Computed values

[r²SCAN-D4//ωB97X-D3(BJ)] gaseous Nb(NEt2)2⁺, triplet, rearranged, cation of: bis(diethylamido)niobium (remark: the singlet is spin-contaminated, so the true gap is probably about twice this): singlet energy relative to the triplet (without ZPE) = 0.16 eV
[ωB97X-D3(BJ)] the transition state of the gas-phase ligand exchange TaBr5 + AlH3 → TaHBr4 + AlH2Br, singlet path, step 2 of 2: imaginary frequency magnitude = 142 cm⁻¹, length of the additional Ta-Al bond between the two reactants = 3.12 Å, Mayer bond order of the additional Ta–Al bond between the two reactants = 0.20, length of the additional Br-Al bond between the two reactants = 2.77 Å, Mayer bond order of the additional Br–Al bond between the two reactants = 0.30, Hirshfeld fragment charge (first reactant) = 0.10 e
[PBEsol ΔSCF on r²SCAN+rVV10 geometries] gaseous trimethoxy(methyl)silane (SiMe(OMe)3), O atom (bonded to C and Si; one of 3 alike), isolated molecule: O 1s binding energy (referenced to the vacuum level, calibrated to one measured line) = 537.95 eV, oxygen 1s core-electron binding energy shift (ΔCEBE) from O bonded to 2 H in gaseous H2O = -1.95 eV
[r²SCAN on r²SCAN+rVV10 geometries] amorphous SiO2 with 4.1 OH per nm², O atom (in H3OSi; bonded to H and Si; accepting an H bond from O, donating an H bond to O) of the adsorbed product of the step O-SiH2I* + H2O → O-SiH2(OH)* + HI (earlier: SiH2I2 binds at O-H and loses I as HI), coverage 0.69 per nm² (remark: one small patch, and a learned potential made the glass; the surface is metastable, as it has a lower form; the product may have lower forms): net Bader charge of the oxygen atom in the ground state = -1.50 e, net Bader charge of the core-ionized oxygen atom, core-hole charge included = -0.91 e, gain in QTAIM electron population of the adsorbate due to the core hole (exaggerates the charge transfer) = 0.16
[rev-vdW-DF2//r²SCAN+rVV10] clean (0001) facet of Ru, tetrakis(tert-butoxo)hafnium adsorbed on a full inhibitor layer of acetylacetone (enol) (bound by Hacac → C5H7O2* + ½ H2; 2.5 per nm²), 1.57 nm² cell (remark: not checked against measurements): molecular ΔE_ads (negative for binding) = -0.99 eV
[r2SCAN] 3R-Nb2CS2, r2SCAN structure (remark: without dispersion, so weakly bound layers or chains may lie too far apart): resistivity–mean free path product for transport along a, constant-λ approximation = 13.4 ×10⁻¹⁶ Ω m², (ρ₀λ)_c, constant mean free path = 175 ×10⁻¹⁶ Ω m², ρ·λ (constant-MFP model, with ρ taken as 3/Tr σ) = 19.4 ×10⁻¹⁶ Ω m²
[ωB97M-V//PBE0-D3(BJ)] gas-phase reaction In(OMe)3 + NH3 → In(NH2)(OMe)2 + MeOH (remark: not checked against measurements; the saddle lies below the separated products; the reactants first form a complex; the barrier from the reactants' complex may be much higher): one-step activation enthalpy at 298 K relative to the separated reactants = -43.4 kJ/mol, ΔG^‡ at 298 K, 1 bar for one step, referenced to isolated reactants = 1 kJ/mol, ΔG^‡ at 500 K, 1 bar for one step, referenced to isolated reactants = 31 kJ/mol, ΔG^‡ at 700 K, 1 bar for one step, referenced to isolated reactants = 61 kJ/mol
[PBEsol] wurtzite AlN with 16.7% Sc on the cation sublattice, (0001) film at 0% biaxial strain, one quasi-random Al40Sc8N48 cell, single domain (remark: not checked against measurements): stress-form piezoelectric constant (e33) = 2.08 C m⁻², stress-form piezoelectric constant (e31) = -0.72 C m⁻², stress-form piezoelectric constant (e15) = -0.30 C m⁻², clamped-film piezoelectric coefficient e31,f = -1.71 C m⁻²
[RPBE on rescaled r²SCAN geometries] cubic NiAl in Pm-3m, unsupported (100) film with a thickness of 1.29 nm, made, 9 atomic layers, both faces Al-terminated, with 6.1 Cl atoms/nm² adsorbed in an ordered layer on the top face (remark: this method missed its lab check on elements' work functions): mean work function φ (upper and lower surfaces) = 4.19 eV
[HSE06-D3(BJ)//r²SCAN+rVV10 with a ωB97M-V cluster correction] otherwise H-passivated 4H-SiC(000-1), reaction NH2* → NH* + H* (decomposition of an adsorbed fragment; the group's H moves to a surface C atom that is two bonds from its site) at two neighbouring top atoms (C-NH2 and bare C), 0.98 nm² cell (remark: r2SCAN+rVV10 missed its lab check on barriers): activation barrier = 1.46 eV, reverse barrier = 1.82 eV
[PBEsol (partly with r²SCAN force constants) + T-matrix and Boltzmann transport] β-Ga2O3 in C2/m, Zn on Ga's site, tetrahedral Ga site, charge -1, no free-carrier scattering, 1e20 defects/cm³, averaged over directions (remark: the same calculation in r2SCAN missed its lab check on dopants that give free carriers; the defect's scattering is probably a little low): phonon thermal conductivity at 300 K with mean free paths limited to 20 nm by boundary scattering = 5.55 W/m·K, phonon thermal conductivity at 300 K with mean free paths limited to 100 nm by boundary scattering = 8.96 W/m·K, phonon thermal conductivity at 300 K with mean free paths limited to 1000 nm by boundary scattering = 13.4 W/m·K
[CCSD(T)-corrected RPA+rSE//r²SCAN+rVV10] SiCl4 adsorbed on amorphous Si3N4 with 4.3 F and 4.3 NH per nm², coverage 0.86 per nm², intact (remark: not checked against measurements; one small patch, and a learned potential made the glass; the surface is metastable, as it has a lower form): adsorption energy E_ads (negative = exothermic) = -0.41 eV